Calculated properties

## gas-phase reaction e + HfS₂ → HfS + S⁺ + 2e
PBE0-D3(BJ)//ωB97X-D3(BJ) results
remark: not checked against measurements
0 K thermochemical threshold energy: 15.12 eV

## S⁺ + Pt + 2e⁻ channel in the electron ionization of gas-phase PtS
r2SCAN-D4//ωB97X-D3(BJ) results
remark: not checked against measurements; includes a large, rough spin-orbit shift; a ground state's spin is unsure
0 K thermochemical threshold energy: 14.87 eV

## the gas-phase dissociative ionization e⁻ + SnMeBr3 → SnMeBr2⁺ + Br + 2 e⁻
B2GP-PLYP-D3(BJ)//ωB97X-D3(BJ) results
remark: not checked against measurements
0 K thermochemical threshold energy: 10.73 eV

## the gas-phase dissociative ionization e⁻ + RhH(PF3) → RhH + PF3⁺ + 2 e⁻
r2SCAN-D4//ωB97X-D3(BJ) results
remark: not checked against measurements
0 K thermochemical threshold energy: 13.29 eV

## Br–H bond scission on electron attachment to gas-phase HBr giving Br⁻ and neutral H
CCSD(T)//ωB97X-D3(BJ) results
remark: not checked against measurements
0 K thermochemical threshold energy: 0.41 eV

## dissociative ionization of gaseous Ru(CO)₂(PH₃) to Ru(CO)(PH₃)⁺ + CO + 2e⁻ by electron impact
ωB97M-V//ωB97X-D3(BJ) results
remark: not checked against measurements; unsure, as CCSD(T) disagrees
0 K thermochemical threshold energy: 8.14 eV

## gas-phase dissociative ionization e⁻ + IrMe(CO)2 → Ir(CO)2⁺ + CH3 + 2 e⁻
r2SCAN-D4//ωB97X-D3(BJ) results
remark: not checked against measurements; a ground state's spin is unsure
0 K thermochemical threshold energy: 10.88 eV

## gas-phase dissociative ionization e⁻ + SiCpH3 → SiCpH2⁺ + H + 2 e⁻
PBE0-D3(BJ)//ωB97X-D3(BJ) results
remark: not checked against measurements
0 K thermochemical threshold energy: 9.78 eV

## gas-phase dissociative ionization e⁻ + NiF(dmap) → NiF + dmap⁺ (rearranged) + 2 e⁻, dmap: 1-dimethylamino-2-propoxo
PBE0-D3(BJ)//ωB97X-D3(BJ) results
remark: not checked against measurements
0 K thermochemical threshold energy: 9.51 eV

## electron-attachment-induced fragmentation of vapor-phase SrH₂ into SrH⁻ and neutral H
CCSD(T)//ωB97X-D3(BJ) results
remark: not checked against measurements
0 K thermochemical threshold energy: 1.45 eV

## dissociative electron ionisation of an isolated IrOCl molecule into IrCl⁺, atomic oxygen and 2 outgoing electrons
ωB97M-V//ωB97X-D3(BJ) results
remark: not checked against measurements; unsure, as CCSD(T) disagrees
0 K thermochemical threshold energy: 13.95 eV

## electron-attachment-induced fragmentation of vapor-phase MoF(OH) into Mo(OH)⁻ and neutral F
B2GP-PLYP-D3(BJ)//ωB97X-D3(BJ) results
remark: not checked against measurements
0 K thermochemical threshold energy: 4.79 eV

## As–N bond scission on electron attachment to gas-phase AsN giving As⁻ and neutral N, parent molecule: arsenic mononitride
r2SCAN-D4//ωB97X-D3(BJ) results
remark: not checked against measurements
0 K thermochemical threshold energy: 3.76 eV

## the gas-phase dissociative ionization e⁻ + TaCl2(NMe2) → TaCl2⁺ + NMe2 + 2 e⁻
CCSD(T)//ωB97X-D3(BJ) results
remark: not checked against measurements; a ground state's spin is unsure
0 K thermochemical threshold energy: 11.92 eV

## Br⁻ production by DEA to gas-phase AsFBr₂ with AsFBr as the neutral fragment
r2SCAN-D4//ωB97X-D3(BJ) results
remark: not checked against measurements
0 K thermochemical threshold energy: -0.56 eV

## capture of a free electron by vapor-phase Fe(CO)₄(OH₂) with dissociation to Fe(CO)₄⁻ + H₂O
ωB97M-V//ωB97X-D3(BJ) results
remark: not checked against measurements; the double hybrid and the other functionals disagree
0 K thermochemical threshold energy: -1.59 eV

## electron-induced dipolar dissociation of gaseous SiHFClBr into Br⁻ and SiHFCl⁺
PBE0-D3(BJ)//ωB97X-D3(BJ) results
remark: not checked against measurements
0 K thermochemical threshold energy: 8.91 eV

## dissociative electron attachment to gas-phase ZnCl(NC₄H₈) forming NC₄H₈⁻ and ZnCl, ligand: pyrrolidino
B2GP-PLYP-D3(BJ)//ωB97X-D3(BJ) results
remark: not checked against measurements
0 K thermochemical threshold energy: 2.31 eV

## gas-phase dissociative electron attachment e⁻ + InMe(iPr) → In(iPr) + CH3⁻
ωB97M-V//ωB97X-D3(BJ) results
remark: not checked against measurements
0 K thermochemical threshold energy: 1.13 eV

## gas-phase dissociative ionization e⁻ + CuCl(vtms) → Cu(vtms)⁺ (rearranged) + Cl + 2 e⁻, vtms: vinyltrimethylsilane
r2SCAN-D4//ωB97X-D3(BJ) results
remark: not checked against measurements
0 K thermochemical threshold energy: 10.80 eV

## dissociative electron attachment to gas-phase NiPr forming CH₃⁻ and CH₃CHN, parent molecule: isopropylnitrene
CCSD(T)//ωB97X-D3(BJ) results
remark: not checked against measurements
0 K thermochemical threshold energy: 0.77 eV

## gas-phase dissociative ionization e⁻ + SiMe2(NH2)2 → SiMe(NH2)2⁺ + CH3 + 2 e⁻
B2GP-PLYP-D3(BJ)//ωB97X-D3(BJ) results
remark: not checked against measurements
0 K thermochemical threshold energy: 9.24 eV

## the gas-phase dissociative electron attachment e⁻ + Se(SiMe3)Cl → SeCl⁻ + SiMe3
PBE0-D3(BJ)//ωB97X-D3(BJ) results
remark: not checked against measurements
0 K thermochemical threshold energy: 0.96 eV

## electron-attachment-induced fragmentation of vapor-phase TaF₂(OH) into TaF(OH)⁻ and neutral F
B2GP-PLYP-D3(BJ)//ωB97X-D3(BJ) results
remark: not checked against measurements; a ground state's spin is unsure
0 K thermochemical threshold energy: 5.67 eV

## the gas-phase ion-pair formation e⁻ + Si(NH2)(OMe) → Si(NH2)⁺ + OCH3⁻ + e⁻
ωB97M-V//ωB97X-D3(BJ) results
remark: not checked against measurements
0 K thermochemical threshold energy: 9.79 eV

## gas-phase dissociative electron attachment e⁻ + SiEtF2 → SiEtF + F⁻
B2GP-PLYP-D3(BJ)//ωB97X-D3(BJ) results
remark: not checked against measurements
0 K thermochemical threshold energy: 1.88 eV

## gas-phase dissociative electron attachment e⁻ + LaMeCl2 → LaCl2⁻ + CH3
PBE0-D3(BJ)//ωB97X-D3(BJ) results
remark: not checked against measurements
0 K thermochemical threshold energy: 1.58 eV

## the gas-phase dissociative ionization e⁻ + ReBr → Re + Br⁺ + 2 e⁻
B2GP-PLYP-D3(BJ)//ωB97X-D3(BJ) results
remark: not checked against measurements; includes a large, rough spin-orbit shift; a ground state's spin is unsure
0 K thermochemical threshold energy: 14.19 eV

## gas-phase dissociative electron attachment e⁻ + YCl2(NHMe) → YCl(NHMe) + Cl⁻
PBE0-D3(BJ)//ωB97X-D3(BJ) results
remark: not checked against measurements
0 K thermochemical threshold energy: 1.80 eV

## F⁻ production by DEA to gas-phase HfF₄(NH₃) with HfF₃(NH₃) as the neutral fragment
CCSD(T)//ωB97X-D3(BJ) results
remark: not checked against measurements
0 K thermochemical threshold energy: 3.75 eV

## the gas-phase dissociative ionization e⁻ + Ru(EtCp)Me(CO)2 → RuMe(CO)2 + EtCp⁺ + 2 e⁻
PBE0-D3(BJ)//ωB97X-D3(BJ) results
remark: not checked against measurements; a ground state's spin is unsure
0 K thermochemical threshold energy: 11.91 eV

## electron-attachment-induced fragmentation of vapor-phase ZrF(OH)₂ into Zr(OH)₂⁻ and neutral F
r2SCAN-D4//ωB97X-D3(BJ) results
remark: not checked against measurements
0 K thermochemical threshold energy: 6.53 eV